Calculated properties

Formula & Symmetry & Theory & Distance to the next valence band of its spin [eV] \\
\hline
wurtzite-derived MnGeN$_{2}$ & - & r2SCAN & 0.10 \\
PbAgNa$_{2}$F$_{8}$ & Cmmm, orthorhombic & r2SCAN & 0.45 \\